Simulation summary

amorphous InGaZnO4 with a low mass density of 5.53 g cm⁻³, O atom (bonded to 2 Ga and 1 Zn at 1.84 to 1.93 Å), quenched structure 3, no defects; LAK on r2SCAN geometries (remark: such values missed their lab check; a learned potential made the glass); quadrupole coupling C_Q of ¹⁷O: 5.65 MHz